Calculated properties

According to a mean-field microkinetic model on rev-vdW-DF2 (worse than guessing on published processes), three-step thermal ALD of Ir on Ir(211) ([Ir(chd)(MeCp)] → O3 → H2) (doses: 10 Pa for 2 s then 100 Pa for 10 s then 100 Pa for 10 s, with 5 s purges, chd: 1,3-cyclohexadiene) (remark: this model missed its lab check; every site acts as a step edge in the model; the precursor already loosens a ligand as it lands; the model has no sink for the precursor's carbon, so any that stays limits growth; by-products leave only because the model's crowding weakens their binding; self-limited growth, with solid C favoured; growth that counts as self-limited may still rise with the dose) has a net Ir loading per cycle at T = 300 °C of 3.1 atoms/nm².